Computed values

a-InGaZnO4 obtained at a quenching rate of 3 K ps⁻¹, In atom (neighbours O at 2.08, 2.10, 2.14, 2.22, 2.37 and 2.48 Å; nearest metal Zn at 3.13 Å; 4.07 Å from the defect) at an O vacancy (charge +1; the missing O was bonded to 2 In, 1 Ga and 1 Zn; nearest metals Ga at 1.6 Å, Zn at 2.0 Å, In at 2.1 Å, In at 2.5 Å and Zn at 3.3 Å) by LAK on r²SCAN geometries (remark: a learned potential made the glass; this form is never the stable one in HSE06) → s-projected atomic spin population (PAW sphere) -0.002 electrons, atomic p spin population (PAW sphere) -0.002 electrons, d contribution to the atomic spin moment inside the PAW sphere 0.000 electrons